First-principles data

Crystal  Space group  System  Functional  Result
monoclinic Ba2InGaO5  Cm, no. 8  -  CAM-B3LYP  theoretical direct band gap 6.769 eV
rhombohedral Ga5NAs3Sb  R3m, no. 160  -  PET-OMat-S (machine-learned potential)  bulk modulus B_0 58 GPa
tetragonal FePt2Ag  P4/mmm, no. 123  in the FePt2Zn lattice  r²SCAN  DOS near E_F (about ±0.2 eV) 0.437 states/eV per atom; average v_F 6.406 10⁵ m/s; spin polarisation near the Fermi level -44.56 %; largest on-site spin moment 3.421 μ_B
trigonal Ni2AgCuIn2  P3m1, no. 156  -  MACE-MPA-0 (machine-learned potential)  Voigt–Reuss–Hill shear modulus 18.59 GPa; isotropic Young's modulus in the Voigt–Reuss–Hill (VRH) scheme 52.81 GPa; elastic tensor component C11 175.6 GPa; elastic tensor component C12 94.09 GPa; elastic tensor component C13 74.60 GPa; elastic tensor component C33 164.8 GPa
rhombohedral Si3NbC2N2  R3m, no. 160  -  r²SCAN  mass density 5.246 g/cc; mean nearest-neighbor separation 1.947 Å; lattice parameter a 2.866 Å; lattice constant c 30.60 Å; ⟨d_NN⟩ (Si site, 6-fold coordination) 2.021 Å
Pu2C3-type Y2C3  -  -  PET-OMat-S (machine-learned potential)  volume per atom 14.0 Å^3/atom
cubic MgAuSb  F-43m, no. 216  ε_biax = -1% in the (001) plane  PBEsol  volume per atom 22.2 Å^3/atom
cubic MgZnPt6  Fm-3m, no. 225  ε_biax = -0.8% in the (111) plane  BEEF-vdW  DOS near E_F (about ±0.2 eV) 0.965 states/eV per atom; strain energy 2.037 meV/atom; mean in-plane normal stress in the tension-positive convention -2.689 GPa